First-principles data

Crystal & Symmetry & Functional & Remark & Energy relative to the composition-weighted average of TiVSi4 and TiTaSi4 in their F222 forms [meV atom⁻¹] \\
\hline
Si8TaTi2V & C222 & revPBE & doubtful: it includes the strain energy of another functional's geometry & 1.756 \\